Computed values

formula & symmetry & case & theory & fraction of the ballistic conductance carried by layer 1 from the top (Si) [%] & fraction of the ballistic conductance carried by layer 2 from the top (Si) [%] & fraction of the ballistic conductance carried by layer 3 from the top (Ta) [%] & fraction of the ballistic conductance carried by layer 4 from the top (Si) [%] & fraction of the ballistic conductance carried by layer 5 from the top (Si) [%] & fraction of the ballistic conductance carried by layer 6 from the top (Ta) [%] \\
\hline
TaSi2 & P6222 & free-standing 1.61 nm thick (10-10) film, 23 atomic layers, both faces Si-terminated and cut 0.66 Å above the next Si layer, 300 K, current along [1-210], by projection on atomic spheres & r2SCAN & 4.7 & 1.0 & 14.2 & 1.2 & 1.1 & 5.0 \\